DFT results

Compound, Symmetry, Case, lab value, Method, Remark, Result
Zr4AlPb, P-6m2, "Hf substituting for Zr (next to 2 Al, 3 Pb and 6 Zr), 1 in 24", -, MACE-MPA-0 (machine-learned potential), -, substitution energy E_sub 0.37 eV
monoclinic Hg3Cd3SeS2Te3, "Cm, monoclinic", -, -, PBE, -, mixing enthalpy with respect to R3m CdHgSeTe and R3m CdHgSTe -0.535 meV/atom
Ge11Si, P1, "neutral Ge vacancy (site 3 of 11), 24-atom cell", -, PBE, -, mean outward NN displacement Δr around the defect -0.120 Å; largest atomic shift in the host crystal 0.438 Å
orthorhombic tantalum(V) oxide, "Cmmm, orthorhombic", "(110)-oriented surface, thickness t = 11.0 Å", -, MACE-MPA-0 (machine-learned potential), -, surface energy γ 0.59 J/m2
hexagonal NbTa2N3, "P-62m, hexagonal", -, -, PBEsol, -, unit-cell edge length a 5.187 Å; c 5.793 Å; crystallographic density Dx 12.22 g/cm³; average nearest-neighbour interatomic distance 2.075 Å; mean interatomic distance between tantalum and its 3 nearest neighbouring atoms 2.092 Å
silicon, -, -, "longitudinal speed of sound 8.43 km/s (approximate), transverse speed of sound 5.84 km/s (approximate, anisotropic), Debye temperature 650 K (diamond, 0 K)", r2SCAN, -, longitudinal wave speed cL in a polycrystal 9.049 km/s; transverse sound velocity vt of the polycrystalline aggregate 5.463 km/s; θD^el 661.2 K
orthorhombic AlGaTa2, "Pmmm, orthorhombic", -, -, SevenNet-0 (machine-learned potential), doubtful: it relaxed to a cell whose proportions differ from the given one's by over 8%, cell volume per atom 16.6 Å³/atom
orthorhombic BiAsS2I2, "Pmc2_1, orthorhombic", -, -, PET-OMat-S+D3(BJ) (machine-learned potential), -, heat of formation -0.48 eV/atom